We ran DFT-PBE on rhombohedral C2TaTi (R-3m, rhombohedral) and found that its ρ is 9.780 g/cm^3, its mean NN distance is 2.200 angstrom, its a-axis length is 3.123 angstrom, its c-axis lattice parameter is 15.25 angstrom and its average nearest-neighbor distance at the 6-coordinate Ta site is 2.217 angstrom.
When monoclinic IInMgSe2 (P2/m, monoclinic) is calculated with DFT-PBEsol, the ρ is 4.959 g/cm^3, the mean NN distance is 2.682 angstrom, the a-axis length is 4.514 angstrom, the b lattice parameter is 3.926 angstrom, the c-axis lattice parameter is 8.167 angstrom and the angle between the a and c axes of the conventional cell is 101.2 deg.
We ran DFT-PBE on cubic Au2PdSn (F-43m, cubic) and found that its ρ is 13.82 g/cm^3, its mean NN distance is 2.891 angstrom, its a-axis length is 6.676 angstrom and its average nearest-neighbor distance at the 8-coordinate Pd site is 2.891 angstrom.
We ran DFT-PBEsol on CuAu-ordered AsGa2P (P-4m2, tetragonal) and found that its ρ is 4.775 g/cm^3, its mean NN distance is 2.388 angstrom, its a-axis length is 3.925 angstrom, its c-axis lattice parameter is 5.539 angstrom and its average nearest-neighbor distance at the 4-coordinate Ga site is 2.402 angstrom.